Calculated properties

| crystal | space group | method | remark | photon energy at which the direct absorption coefficient reaches 1 μm⁻¹ [eV] | calculated absorption onset energy minus bandgap [eV] | photon energy at which the direct absorption coefficient reaches 10 μm⁻¹ [eV] | 589 nm absorption coefficient due to k-conserving transitions [per μm] | ideal solar cell efficiency η (thickness L = 0.5 μm, direct absorption) [%] |
|---|---|---|---|---|---|---|---|---|
| CsRb2I3 | P-3m1 | r²SCAN+rVV10 shifted to the HSE06 gap | - | 4.95 | 0.02 | 5.59 | 0.00 | 0.0 |
| MgSn(PO₄)₂ | C2/m | r²SCAN shifted to the HSE06 gap | - | 5.90 | 0.95 | 6.58 | 0.00 | 0.0 |
| C₂H₄BrN₃ | P2₁/c | r²SCAN+rVV10 shifted to the HSE06 gap | - | 5.38 | 0.09 | 5.52 | 0.00 | 0.0 |
| KLi₂AsBr₆ | R3̄ | r²SCAN+rVV10 shifted to the HSE06 gap | - | 4.08 | 0.10 | 4.08 | 0.00 | 0.0 |
| FrNaH₂ | P4/nmm | r²SCAN shifted to the HSE06 gap | - | 3.68 | 0.24 | 4.20 | 0.00 | 0.6 |
| C₄H₁₀N₂ | P2₁/c | r²SCAN+rVV10 shifted to the HSE06 gap | - | 6.20 | 0.05 | 6.39 | 0.00 | 0.0 |
| KAsBr3 | C2/m | r²SCAN+rVV10 shifted to the HSE06 gap | - | 3.63 | 0.33 | 4.10 | 0.00 | 0.9 |
| C4H2N4S4 | C2/c | r²SCAN+rVV10 shifted to the HSE06 gap | - | 4.35 | 0.02 | 4.73 | 0.00 | 0.0 |
| Cs₃Tl₃SrBr₈ | R3̄m | r²SCAN+rVV10 shifted to the HSE06 gap | - | 4.68 | 0.28 | 5.16 | 0.00 | 0.0 |
| C₃₀H₃₂N₂O₈ | P1̄ | r²SCAN+rVV10 shifted to the HSE06 gap | - | 3.08 | 0.02 | 3.08 | 0.00 | 2.0 |
| K₂Li₃FeO₄ | P2₁/c | r²SCAN+U shifted to the HSE06 gap | - | 4.73 | 0.13 | 5.35 | 0.00 | 0.0 |
| NaPrW₂O₈ | C2/m | r²SCAN shifted to the HSE06 gap | 4f levels left out | 5.42 | 0.21 | 5.57 | 0.00 | 0.0 |
| Li(NH₃)B₃H₈ | Cc | r²SCAN+rVV10 shifted to the HSE06 gap | - | 7.49 | 0.09 | 7.71 | 0.00 | 0.0 |
| BaScO₂F | P4/mmm | r²SCAN shifted to the HSE06 gap | - | 5.51 | 0.67 | 5.99 | 0.00 | 0.0 |
| Rb₃TaS₄ | Pnma | r²SCAN+rVV10 shifted to the HSE06 gap | - | 4.00 | 0.16 | 4.12 | 0.00 | 0.0 |
| Rb₃YbF₆ | P2₁/c | r²SCAN shifted to the HSE06 gap | - | 8.98 | 2.19 | 10.26 | 0.00 | 0.0 |